Computed values

amorphous W$_{45}$N$_{30}$O$_{25}$ (a-W$_{45}$N$_{30}$O$_{25}$), melt-quenched, atoms at rest; r²SCAN + Kubo-Greenwood on PBEsol geometries (remark: this method missed its lab check on glasses; the true value may be far higher, owing to localization; not fully relaxed; a learned potential made the glass); zero-temperature resistivity 403 μΩ cm
Al3Ni (Pnma), randomly placed Ni vacancies, 6.2 per 100 lattice sites, or 25% of the Ni sites, atoms at rest, averaged over directions; PBEsol + Kubo-Greenwood (remark: not checked against measurements); ρ$_{0}$ 31.8 μΩ cm; specific residual resistivity of the defects ρ$_{0}$/c 5.1 μΩ cm per % of sites
Ni1 Si2 (#225), random distribution of interstitial nitrogen, 2.9 per 100 lattice sites, atoms at rest, averaged over directions; r²SCAN + Kubo-Greenwood on PBEsol geometries (remark: not checked against measurements); ρ$_{0}$ 54.8 μΩ cm; specific residual resistivity of the defects ρ$_{0}$/c 19 μΩ cm per % of sites
Ta (#229), random distribution of interstitial boron, 12.0 per 100 lattice sites, atoms at rest, averaged over directions; PBEsol + Kubo-Greenwood (remark: not checked against measurements); ρ$_{0}$ 61.0 μΩ cm; specific residual resistivity of the defects ρ$_{0}$/c 5.1 μΩ cm per % of sites
TaSi2 (P6222), randomly placed Si vacancies, 12.2 per 100 lattice sites, or 18% of the Si sites, atoms at rest, averaged over directions; r²SCAN + Kubo-Greenwood on PBEsol geometries (remark: not checked against measurements); ρ$_{0}$ 196 μΩ cm; specific residual resistivity of the defects ρ$_{0}$/c 16 μΩ cm per % of sites
Mo1 Si2 (#139), P randomly substituted for Si, 3.2 per 100 lattice sites, or 5% of the Si sites, atoms at rest, averaged over directions; r²SCAN + Kubo-Greenwood on PBEsol geometries (remark: not checked against measurements; over 15% unsure, as the sampled cells differ; the extrapolation to zero broadening is over 20% unsure; the cells have too few levels near the Fermi level for a sure extrapolation; unreliable and perhaps mostly an artifact, as the method gives even the perfect crystal a sizable resistivity; the host has few or slow carriers, so it may be off severalfold); ρ$_{0}$ 11.2 μΩ cm; specific residual resistivity of the defects ρ$_{0}$/c 3.5 μΩ cm per % of sites
Al1 Ti1 (#123), Ti lattice sites left vacant at random, 11.8 per 100 lattice sites, or 24% of the Ti sites, atoms at rest, averaged over directions; LDA + Kubo-Greenwood on PBEsol geometries (remark: not checked against measurements; the lattice partly rebuilt itself on relaxing; a cell changed shape, which a film might not allow; not fully relaxed); ρ$_{0}$ 201 μΩ cm; specific residual resistivity of the defects ρ$_{0}$/c 17 μΩ cm per % of sites
C1 Ti1 (#225), Ti lattice sites left vacant at random, 5.8 per 100 lattice sites, or 12% of the Ti sites, atoms at rest, averaged over directions; LDA + Kubo-Greenwood on PBEsol geometries (remark: not checked against measurements; many defects may have changed form on relaxing; some light atoms bonded to each other); ρ$_{0}$ 149 μΩ cm; specific residual resistivity of the defects ρ$_{0}$/c 26 μΩ cm per % of sites
Si2 W1 (#139), B randomly substituted for Si, 5.8 per 100 lattice sites, or 9% of the Si sites, atoms at rest, averaged over directions; PBEsol + Kubo-Greenwood (remark: not checked against measurements; over 15% unsure, as the sampled cells differ; the extrapolation to zero broadening is over 20% unsure; the host has few or slow carriers, so it may be off severalfold); ρ$_{0}$ 25.6 μΩ cm; specific residual resistivity of the defects ρ$_{0}$/c 4.4 μΩ cm per % of sites
Al1 Ru1 (#221), Mo randomly substituted for Al, 2.8 per 100 lattice sites, or 6% of the Al sites, atoms at rest, averaged over directions; r²SCAN + Kubo-Greenwood on PBEsol geometries (remark: not checked against measurements); ρ$_{0}$ 15.0 μΩ cm; specific residual resistivity of the defects ρ$_{0}$/c 5.3 μΩ cm per % of sites
N1 W2 (#141), C randomly substituted for N, 3.1 per 100 lattice sites, or 9% of the N sites, atoms at rest, averaged over directions; LDA + Kubo-Greenwood on PBEsol geometries (remark: not checked against measurements; the extrapolation to zero broadening is over 20% unsure; may be somewhat high, as the method gives the perfect crystal a resistivity too); ρ$_{0}$ 10.1 μΩ cm; specific residual resistivity of the defects ρ$_{0}$/c 3.2 μΩ cm per % of sites
amorphous W$_{72}$Si$_{18}$N$_{10}$ (a-W$_{72}$Si$_{18}$N$_{10}$), melt-quenched, atoms at rest; r²SCAN + Kubo-Greenwood on PBEsol geometries (remark: this method missed its lab check on glasses; a learned potential made the glass); zero-temperature resistivity 164 μΩ cm
Mo2 N1 (#141), Cl randomly substituted for N, 3.1 per 100 lattice sites, or 9% of the N sites, atoms at rest, averaged over directions; r²SCAN + Kubo-Greenwood on PBEsol geometries (remark: not checked against measurements; the perfect host distorts too; even the perfect host changes shape in PBEsol, so it may not keep this structure; not fully relaxed); ρ$_{0}$ 96.6 μΩ cm; specific residual resistivity of the defects ρ$_{0}$/c 31 μΩ cm per % of sites
Al1 Rh1 (#221), Al randomly substituted for Rh, 2.8 per 100 lattice sites, or 6% of the Rh sites, atoms at rest, averaged over directions; PBEsol + Kubo-Greenwood (remark: not checked against measurements); ρ$_{0}$ 50.1 μΩ cm; specific residual resistivity of the defects ρ$_{0}$/c 18 μΩ cm per % of sites
W (#229), random distribution of interstitial nitrogen, 12.0 per 100 lattice sites, atoms at rest, averaged over directions; PBEsol + Kubo-Greenwood (remark: not checked against measurements; spin-orbit coupling, which is left out, would probably raise it); ρ$_{0}$ 63.0 μΩ cm; specific residual resistivity of the defects ρ$_{0}$/c 5.2 μΩ cm per % of sites
IrAl (Pm-3m), randomly placed Al atoms on Ir sites, 11.8 per 100 lattice sites, or 24% of the Ir sites, atoms at rest, averaged over directions; r²SCAN + Kubo-Greenwood on PBEsol geometries (remark: not checked against measurements; spin-orbit coupling, which is left out, would probably raise it; a cell changed shape, which a film might not allow); ρ$_{0}$ 92.8 μΩ cm; specific residual resistivity of the defects ρ$_{0}$/c 7.9 μΩ cm per % of sites